Simulation summary

At the PET-OMat-S (machine-learned potential) level, orthorhombic Y3SiN (Cmcm) (biaxial ε_∥ = -0.5%, (001) plane) shows a strain-induced change in total energy of 0.431 meV per atom and an average of the two in-plane principal stresses (tension taken as positive) of -0.636 GPa.
At the MACE-MPA-0 (machine-learned potential) level, trigonal Li2SnF6 (lithium hexafluorostannate) (P321) (biaxial ε_∥ = +2%, (10-10) plane) shows a strain-induced change in total energy of 1.446 meV per atom and an average of the two in-plane principal stresses (tension taken as positive) of 0.587 GPa.
At the PET-OMat-S (machine-learned potential) level, Ga3In3P2Sb4 (Cm) (+3% biaxial strain in the (001) plane, other dimensions held) shows a strain-induced change in total energy of 17.08 meV per atom and an average of the two in-plane principal stresses (tension taken as positive) of 2.878 GPa.
According to PET-MAD-S 1.6 (machine-learned potential), wurtzite InAs (P63mc) (+1% uniaxial strain along [0001]) has a strain-induced change in total energy of 0.862 meV per atom and a σ (uniaxial, tension positive) of 0.974 GPa.
At the r²SCAN+rVV10 level, trirutile-type MgBi2O6 (biaxial ε_∥ = +2%, (001) plane) shows a strain-induced change in total energy of 6.425 meV per atom and an average of the two in-plane principal stresses (tension taken as positive) of 4.297 GPa.
At the DFT (PBEsol) level, MgPbSnTe3 (P3m1) (+3% uniaxial strain along [0001], other dimensions held) shows a strain-induced change in total energy of 5.691 meV per atom and a σ (uniaxial, tension positive) of 2.017 GPa.
At the DFT (PBEsol) level, rhombohedral HgInAsSe (R3m) (sheared by +2.25% between the [1-100] and [11-20] axes) shows a strain-induced change in total energy of 1.001 meV per atom and a shear stress of 0.513 GPa.
According to DFT (PBEsol), delafossite LaCuO2 (R-3m) (biaxial ε_∥ = -1.6%, (10-10) plane) has a strain-induced change in total energy of 5.927 meV per atom and an average of the two in-plane principal stresses (tension taken as positive) of -3.250 GPa.
At the r2SCAN meta-GGA level, orthorhombic Ag2GeSSe2 (Cmc21) (biaxial ε_∥ = +2.4%, (001) plane) shows a strain-induced change in total energy of 6.101 meV per atom and an average of the two in-plane principal stresses (tension taken as positive) of 1.656 GPa.
According to r2SCAN meta-GGA, tetragonal Pb4SnSTe4 (I4/mmm) (-2.4% axial strain along [001] at fixed cross-section) has a strain-induced change in total energy of 7.676 meV per atom and a σ (uniaxial, tension positive) of -3.244 GPa.
According to r2SCAN meta-GGA, monoclinic Mo4Rh8Co3Ni (Cm) (+2% biaxial strain parallel to (010), zero out-of-plane strain) (remark: doubtful) has a strain-induced change in total energy of 19.35 meV per atom and an average of the two in-plane principal stresses (tension taken as positive) of 10.92 GPa.
According to Hartree-Fock, Ga4SnSb2Te (Fmm2) (+2.4% biaxial strain in the (001) plane, other dimensions held) has a strain-induced change in total energy of 12.87 meV per atom and an average of the two in-plane principal stresses (tension taken as positive) of 2.609 GPa.